Computed values

## TiIrP (F-43m, #216)
PBEsol results
bulk modulus B: 203 GPa

## Cs2HgSe (Fm-3m)
r2SCAN results
E_f: -0.94 eV/atom

## Fe3SnAl2 (P4/mmm)
HSE06 results
magnetic moment: 1.31 Bohr magnetons per atom

## WV3S8 (P-6m2, #187), fixed WMo3S8 cell
HISS results
theoretical band gap: 0.00 eV

## GaAl2As2Sb (Imm2, #44)
r2SCAN results
theoretical minimum direct energy gap: 1.397 eV

## In2PtAg (P4/mmm, #123)
PBEsol results
DOS within ~0.2 eV of EF: 0.284 states/eV per atom
isotropically averaged Drude plasma energy: 6.697 eV
basal-plane Drude plasma energy ħω_p: 6.581 eV
free-carrier plasma energy in the c direction: 6.924 eV
⟨ρλ⟩ (orientational average): 12.47 10⁻¹⁶ Ω m²
resistivity–mean free path product in the basal plane: 13.04 10⁻¹⁶ Ω m²

## YSF (Pnma, #62), (001) biaxial strain, ε = -1%
PET-MAD-S 1.6 (machine-learned potential) results
strain energy per atom: 1.493 meV/atom
average in-plane stress (σxx + σyy)/2 (tensile > 0): -1.192 GPa

## WTi5C3N3 (P4mm, #99)
PBEsol results
second-order elastic constant C33: 624.3 GPa
second-order elastic constant C44: 176.4 GPa
Poisson's ratio νH in the Hill approximation: 0.222
longitudinal wave speed cL in a polycrystal: 8.988 km s⁻¹
polycrystalline transverse sound velocity: 5.373 km s⁻¹
elastic Debye temperature θD: 831.3 K

## Ag4CuAl5 (P-6m2, #187)
r2SCAN+SOC results
cell volume per atom: 15.8 Å³ per atom

## VIr (Pmma)
r2SCAN results
ρ_calc: 14.78 g/cm3
average nearest-neighbor distance: 2.618 Å
unit cell dimension a: 4.316 Å
lattice parameter b: 2.733 Å
c lattice constant: 4.633 Å
mean V-site bond distance (CN = 12): 2.685 Å

## Hg3PI3 (Pm, #6)
PBEsol results
remark: without LO-TO splitting
top zone-centre optical mode: 338 cm^-1

## MgCdZnO3 (P3m1, #156), (0001) biaxial strain, ε = -0.5%
PBEsol+U results
cell volume per atom: 13.1 Å³ per atom

## HfZr2SiC4 (P3m1, #156), (11-20) biaxial strain, ε = +1.5%
r2SCAN results
strain perpendicular to the (11-20) plane: -1.255 %

## NaAgHgSiSeTe3 (P1, #1)
HSE06 results
remark: doubtful
harmonic average of the effective mass of holes over crystal directions: 0.729 mₑ

## Sr2ZnTe2F2 (P-4m2, #115), (100) biaxial strain, ε = +1.2%
r2SCAN results
strain energy per atom: 2.193 meV/atom
average in-plane stress (σxx + σyy)/2 (tensile > 0): 1.200 GPa

## PdGa2 (I4/mcm)
r2SCAN results
E_f: -0.38 eV/atom

## V2Ni2GeSi (P4mm, #99)
r2SCAN+rVV10 results
E_f: -0.43 eV/atom

## ZrZnSn (P63/mmc)
r2SCAN results
out-of-plane (c-axis) ρλ product: 7.664 10⁻¹⁶ Ω m²

## Cs2La2SSe3 (P3m1)
HSE12 results
theoretical minimum direct energy gap: 3.650 eV

## KBiZr2O6 (P4mm, #99), fixed KBiTi2O6 cell
HSE06 results
remark: doubtful: it relaxed to a cell whose proportions differ from the given one's by over 8%
lowest Γ-point phonon frequency excluding acoustic modes (imaginary reported as negative): -57.39 cm^-1

## TaWCr2 (Fm-3m, #225)
LDA results
remark: without LO-TO splitting
top zone-centre optical mode: 293 cm^-1

## PbCdSe2 (Pmc21)
LDA results
harmonic average of the effective mass of holes over crystal directions: 0.573 mₑ

## CaLi2In (Fm-3m, #225)
PBEsol results
electron-phonon resistivity at 300 K: 34.6 μΩ cm

## Rb3NbSe3Te (R3m, #160)
r2SCAN+D3(BJ) results
cell volume per atom: 36.5 Å³ per atom